1. khibinskite (K2ZrSi2O7): r²SCAN density 3.32 g/cm³; vs experiment: density = 3.28 g/cm³ (monoclinic, single crystal, X-ray density, X-ray diffraction)
2. ScCo4B4 (space group #137): r²SCAN density 6.54 g/cm³
3. Ce2GeAt2 (space group P-3m1): r2SCAN+rVV10 density 6.79 g/cm³, formation energy with spin-orbit coupling -1.140 eV/atom
4. Y2Cu3Sn6 (space group #107): r²SCAN density 7.28 g/cm³
5. C16H20N10O8Zn (space group #2): r2SCAN+rVV10 density 1.58 g/cm³
6. Ba3F8 (space group #8): r²SCAN density 4.83 g/cm³
7. YGa2BO6 (space group #15): r²SCAN density 4.87 g/cm³
8. C12H14I6N2 (space group #2): r2SCAN+rVV10 density 3.06 g/cm³
9. InGa6Sn (space group #38): r²SCAN density 6.55 g/cm³
10. AgAu2Zn5 (space group #139): r²SCAN (remark: elastically unstable) density 11.3 g/cm³
11. Ag2NiSnF8 (space group #10): r2SCAN+U density 5.05 g/cm³
12. Sr2MgPt4Sb3 (space group #115): r²SCAN density 9.84 g/cm³
13. Bi3OTe3 (space group #176): r2SCAN+rVV10 density 7.51 g/cm³
14. NiV5S8 (space group #216): r²SCAN density 3.89 g/cm³
15. RhVO4 (space group I41md): r²SCAN density 5.96 g/cm³
16. CsLuP2Se7 (space group #5): r2SCAN+rVV10 density 4.66 g/cm³